Mn solute at the Σ9(221)[1-10] STGB in fcc Cu, substituting for Cu 0.5 Å from the boundary plane, one solute atom per 0.77 nm² by r2SCAN (remark: this method missed its lab check) => solute binding energy relative to a substitutional site in bulk Cu, negative if bound 0.15 eV